Computed values

crystal  system  method  remark  VBM depth below vacuum [eV]
Bi4Sb2Te9  sheet, +0.5% biaxial strain in its plane  PBEsol  -  5.19
Sb<sub>2</sub>O<sub>3</sub>  nanosheet  PBEsol  -  5.66
Al<sub>3</sub>P<sub>2</sub>N  nanosheet  HSE06@PBE  -  5.23
Sb<sub>8</sub>Se<sub>6</sub>Te<sub>5</sub>S  nanosheet  LDA  doubtful  4.67
Ga<sub>2</sub>SeS  nanosheet  PBEsol+SOC  doubtful  6.03
WMoS3Se  sheet, +1.6% uniaxial strain in its plane, at right angles to a shortest lattice vector, other dimensions held  r2SCAN  doubtful  5.99
hafnium tin sulfide HfSnS<sub>4</sub>  nanosheet  HSE06  -  7.17
SnGeSSe  nanosheet  PBE  doubtful  4.66